DFT results

Calculations on an O atom (bonded to 3 Al at 1.86 to 1.91 Å; 2.4 Å from the defect's centre; 1.3 Å into the amorphous Al2O3 from the interface at the N face (000-1) of Al0.25Ga0.75N) at an O vacancy (charge +2; 3.2 Å into the amorphous Al2O3 from the interface at the N face (000-1) of Al0.25Ga0.75N) in a stack of Al2O3 on Al0.25Ga0.75N(0001) with PBEsol ΔSCF on HSE06 geometries (remark: atoms' shifts narrowly missed their lab check; one small model of the interface; the glass has partly ordered; includes a wider rearrangement of the stack; atoms move off their sites) yield a ΔBE(O 1s), final-state component, w.r.t. avg. BE inside defect-free a-Al2O3 of -0.32 eV.
Calculations on the γ-line for a rigid shift of 1/3[1-100] on the (0001) plane of osmium [P6_3/mmc] with LDA on r2SCAN geometries (remark: not checked against measurements) yield an unstable stacking energy, atoms relaxed only perpendicular to the fault plane of 1381 mJ/m² and a generalised stacking fault energy at complete slip, with relaxation restricted to the normal direction of 806 mJ/m².
With r2SCAN+rVV10, we obtain for WCl5 adsorbed on a free sheet of graphene (coverage 0.77 per nm², intact) a shortest non-bonded adsorbate Cl to surface C distance of 3.29 Å and a largest adsorption-induced change in W-Cl bond length of 0.090 Å.
Calculations on the scission by aqueous OH⁻ of the Ge–N bond in a Ge(OH)3-NHGe(OH)3 cluster modeling the oxidized surface of germanium nitride (3 extra explicit H2O, [etchant] = 1 M, associative pathway) with ωB97M-V/C-PCM//B3LYP-D4 (remark: this method missed its lab check) yield a relative Gibbs energy of the pre-reactive complex (25 °C, separated reactants as zero) of -26.9 kJ mol⁻¹, a relative Gibbs energy of TS1 (Ge-O bond forming and H transfer, 25 °C, separated reactants taken as zero) of -5.3 kJ mol⁻¹, a ΔG of the first intermediate (adduct) vs. separated reactants at 25 °C of -30.9 kJ mol⁻¹, a Gibbs free energy of the second transition state (H transfer) relative to the separated reactants at 25 °C of -1.7 kJ mol⁻¹, a ΔG of the second intermediate vs. separated reactants (adduct, 25 °C) of -20.3 kJ mol⁻¹ and a relative Gibbs energy of the third transition state (hydrogen transfer, 25 °C, separated reactants = 0) of -11.5 kJ mol⁻¹.
With r2SCAN meta-GGA, we obtain for an In atom (neighbours O at 2.07, 2.14, 2.20, 2.21 and 2.27 Å; H at 1.83 Å; nearest metal In at 3.04 Å; 1.83 Å from the defect) at an O vacancy holding two H (charge 0; as two H on metals; the missing O was bonded to 3 In; nearest metals In at 1.9 Å, In at 2.1 Å, In at 2.1 Å, In at 3.7 Å and In at 3.7 Å) in a-In-Ga-O (cation ratio In:Ga = 3:1) (remark: such values missed their lab check, which had only other elements; a learned potential made the glass) a ¹¹⁵In nuclear quadrupole coupling constant (C_Q) of -211 MHz and an asymmetry η_Q of the quadrupole coupling tensor of 0.59.
With transition-state theory on rev-vdW-DF2//r2SCAN+rVV10, we obtain for the reaction Ru(tmm)(CO)3 → Ru(tmm)(CO)2* + CO (Ru(tmm)(CO)3 = tricarbonyl(trimethylenemethane)ruthenium) at a full inhibitor layer of bis(dimethylamino)dimethylsilane (bound by SiMe2(NMe2)2 + H* → SiC4H12N* + C2H7N; 1.9 per nm²) on disordered RuO2 layer on Ru(0001), with 3.8 OH per nm² (a model of ruthenium's native oxide) (1.57 nm² cell, gas at 10 Pa) (remark: not checked against measurements; a spectator ligand has slipped on or left its metal; from a constrained structure, not a true saddle; its electronic state is in doubt; one patch of a glass that a learned potential made; the constraint may raise the top; the true top may be higher; with estimated vibrations) a log10 of the rate constant from the adsorbed state in s⁻¹ at 250 °C of -15.6.
With ωB97M-V without VV10//ωB97X-D3(BJ), we obtain for gaseous WClBr3 (name: tribromochlorotungsten) a net dipole moment of 0.05 D.
Calculations on amorphous indium gallium zinc oxide (In:Ga:Zn = 5:1:3 in atomic ratio) with interstitial oxygen (at a site where it rests at charge 0 as a peroxide ion, with O bonded to Ga at 1.92 Å, In at 2.46 Å, In at 2.61 Å, and O bonded to Zn at 2.11 Å, In at 2.15 Å) with HSE06 hybrid DFT (remark: a learned potential made the glass; not checked against measurements, and a related check on crystals missed; the RPA puts such levels lower in energy; one site in one model) yield a (0/-2) CTL below the CBM of 0.76 eV.
Calculations on one NO molecule in fluorosilicate glass (SiOF) with 7% F (modelled as Si36F8O68) (at one cell's bottleneck, in a ring of 11 Si and 11 O atoms, centred 2.02 Å from the nearest atom of the undisturbed glass, closest contact O to F 2.61 Å, at the transition state) with r2SCAN+rVV10 (remark: the glass is a bond-switching model; the search can miss sites where the gas takes an electron or reacts) yield a highest harmonic vibrational wavenumber of the guest in the rigid glass of 1990 cm-1, a 2nd highest harmonic vibrational wavenumber of the guest in the rigid glass of 250 cm-1, a rigid-host harmonic frequency ω of guest mode 3 (in descending order of frequency) of 230 cm-1, a 4th highest harmonic frequency of the guest (host atoms fixed) of 130 cm-1 and a 5th highest harmonic frequency of the guest (host atoms fixed) of 80 cm-1.
With HSE06 hybrid DFT, we obtain for C on S's site in free-standing monolayer WS2 (2H) under 2% biaxial tension (remark: not checked against measurements) a formation energy when neutral (from graphite and α-S) of 3.94 eV.
Calculations on an O atom (bonded to 3 In and 1 Ga; 4.00 Å from the defect) at interstitial H (charge -1; as a hydroxyl; nearest metals Ga at 2.4 Å, In at 2.4 Å, Zn at 2.5 Å, Zn at 2.7 Å and In at 3.1 Å) in non-crystalline In–Ga–Zn oxide with [In]:[Ga]:[Zn] = 2:2:1 with HSE06 on r2SCAN geometries (remark: such values missed their lab check; a learned potential made the glass; metals trap two of the electrons, and in HSE06 such forms are almost never as stable as charge +1; includes a lasting rearrangement of the glass) yield a NQCC C_Q for ¹⁷O of -2.94 MHz.
With transition-state theory on r2SCAN+rVV10, we obtain for the reaction SiMe3(NMe2) → C5H14NSi* + H* (by C-H scission; SiMe3(NMe2) = (dimethylamino)trimethylsilane) on pristine Cu(110) (surface cell area 1.08 nm², p = 10 Pa) (remark: this method missed its lab check on sticking probabilities) an Arrhenius activation energy of the reaction from the adsorbed state at 250 °C of 0.85 eV, a log10(A / s⁻¹) for the reaction from the adsorbed state at 250 °C of 12.0, a log10 of the rate constant from the adsorbed state in s⁻¹ at 250 °C of 3.8, a log10 of the backward rate constant (s⁻¹) at 250 °C of 3.2 and a log10 γ (γ = reaction probability per collision) at 250 °C of -2.5.
With RPBE, we obtain for CaF2-type platinum dialuminide (remark: not checked against measurements) a specific Sharvin conductance, (001) plane of 0.902 ×10¹⁵ S/m², a specific Sharvin conductance, (110) plane of 0.870 ×10¹⁵ S/m², a specific Sharvin conductance, (111) plane of 0.902 ×10¹⁵ S/m² and an average Sharvin conductance per unit area over all plane orientations of 0.891 ×10¹⁵ S/m².
Calculations on an O atom (bonded to 1 In and 3 Zn; 2.75 Å from the defect) at interstitial H (charge -1; as H on metal; nearest metals Zn at 1.7 Å, Zn at 1.8 Å, In at 2.6 Å, In at 2.9 Å and Ga at 3.0 Å) in non-crystalline In–Ga–Zn oxide with [In]:[Ga]:[Zn] = 5:1:6 with HSE06 on r2SCAN geometries (remark: such values missed their lab check; a learned potential made the glass; usually not the lowest form at this charge; the sign means little, as η is near 1) yield a NQCC C_Q for ¹⁷O of -2.78 MHz.
Calculations on the neutral complex [Mg(C4H4O6)(H2O)5] in water (octahedral, singlet, ligand bound by 1 carboxyl O, protonated at alcohol O ×2; ligand, in any protonation state: L-tartrate) with ωB97M-V/SMD//B3LYP-D4 with no outer waters yield an E_HOMO of -9.786 eV, a LUMO energy level (E_LUMO, potentially a diffuse state) of 0.511 eV, an implicit solvation energy of -262.8 kJ mol⁻¹ and an electric dipole moment (μ) of 24.01 D.
Calculations on MgCu4In [F-43m] with PBEsol + Boltzmann transport (remark: the same calculation in r2SCAN missed its lab check) yield a phonon contribution to the electrical resistivity at 295 K of 8.59 μΩ·cm, a phonon contribution to the electrical resistivity at 373 K of 11.0 μΩ·cm and a phonon contribution to the electrical resistivity at 673 K of 19.8 μΩ·cm.
Calculations on the Nb interstitial (Nb_i) in elemental silicon-I (charge +1, spin 1, about C3v symmetry, nucleus: Si with 4 Si at 2.35 to 2.44 Å and 1 Nb at 2.75 Å, 2.75 Å from the atom with the most spin, mean of 3 alike) with PBEsol on HSE06 geometries (remark: sensitive to the k-mesh; the isotropic part lacks core polarization) yield a Si-29 contact hyperfine constant of -3.04 MHz and an anisotropic part b of the silicon-29 hyperfine interaction (where A∥ = a + 2b) of -5.15 MHz.
Calculations on the As-H pair (As_Si–H_i) in α-quartz silicon dioxide [P3_221] (charge 0, C1 symmetry, local vibrational mode: the 2nd highest of 4, in a phonon gap) with r2SCAN meta-GGA (remark: its lab check passed, but had no case like this) yield a Δω_harm (H→D at the defect) of -29.2 cm-1 and a harmonic frequency ratio r = ω(H)/ω(D) for deuterium substitution of the defect's hydrogen of 1.030.
Calculations on a freestanding Hf0.5Zr0.5O2 membrane with (010) faces and 6 cation layers, derived from the monoclinic P21/c polymorph (Hf planes alternating with Zr planes, NH3 coverage: 1 per 27 Å² cell on each face) with r2SCAN+rVV10 (remark: not checked against measurements; sensitive to the arrangement of H) yield a ⟨d(OH–cation)⟩ for OH shared by 2 cations (lower-vacuum-level surface) of 2.16 Å and a mean QTAIM charge of OH bonded to 2 cations at the surface with the lower vacuum energy level of -0.70 e.
With BEEF-vdW on rev-vdW-DF2 geometries, we obtain for an ordered monolayer of the sulfonic acid C12H26O3S (R-SO3H → RSO3* + H*, R = dodecyl, H* on a surface anion) on bare α-Al2O3(0001) (5.11 molecules per nm², 1 per cell) (remark: not checked against measurements) a grafting energy per molecule from the vapour onto the ungrafted surface (favourable when negative) of -2.49 eV.
With r2SCAN on rescaled PBEsol geometries, we obtain for a freestanding 0.39 nm thick membrane with (100) surface orientation, made of platinum [Fm-3m] (number of atomic layers N = 2) a Fermi-level DOS per atom of 2.14 states/(eV atom).
With vdW-DF2, we obtain for atomic F adsorbed on bare WC(0001), ending in W (coverage 1.14 per nm²) a length of the shortest adsorbate-to-surface F-W bond of 2.27 Å.
Calculations on a free-standing (100) film of 6 cation layers cut from polar orthorhombic (Pca21) HfO2 (polar axis c, with 2 × (O replaced by NH) on each face per 25 Å² cell) with r2SCAN+rVV10 (remark: not checked against measurements) yield an average bond length of 4-fold coordinated surface N of 2.16 Å, a mean net Bader charge of surface N coordinated to 4 metal atoms of -1.68 e, a mean metal–ligand bond length of surface NH2 species attached to 2 metal centres of 2.31 Å, an average Bader charge of surface NH2 bonded to 2 cations of -0.66 e, an average bond length of 2-fold coordinated surface O of 2.02 Å and a mean net Bader charge of surface O coordinated to 2 metal atoms of -1.30 e.
With DD-r2SCAN, we obtain for the Mg-vacancy pair (MgSi–VN) in beta-trisilicon tetranitride (nitrogen site having 3 silicon neighbours, mean distance 1.73 Å, excess of spin-up over spin-down worth 0 μB at charge -1 and 1 μB at charge -2) a total mass-weighted distortion ΔQ (-1/-2) of 2.18 amu^½ Å and a maximum ionic displacement between the -1 and -2 charge states of 0.24 Å.